Calculated properties

Q: What does DFT-PBEsol give for ordered In₀.₅Ga₀.₅P in P3m1?
A: The volume is 23 Å³/atom.